Within r2SCAN+rVV10 shifted to the HSE06 gap, CsRb2AlS3 (C2/m) is found to have a refractive index at 589 nm (at 35° from c) of 1.91, a refractive index at 589 nm (along b) of 1.94 and a refractive index at 589 nm (at 50° from a) of 1.95.

Within r2SCAN+rVV10 shifted to the HSE06 gap, CsYI4 (C2/c) is found to have a refractive index at 589 nm (at 47° from c) of 1.84, a refractive index at 589 nm (along b) of 1.86 and a refractive index at 589 nm (at 25° from a) of 1.86.

Within r2SCAN+rVV10 shifted to the HSE06 gap, YSCl (Pmmn) is found to have a refractive index at 589 nm (along a) of 2.14, a refractive index at 589 nm (along b) of 2.26 and a refractive index at 589 nm (along c) of 2.05.

Within r2SCAN shifted to the HSE06 gap, FrLiCdO2 (C2/m) is found to have a refractive index at 589 nm (at 18° from c) of 1.98, a refractive index at 589 nm (at 29° from a) of 2.10 and a refractive index at 589 nm (along b) of 2.10.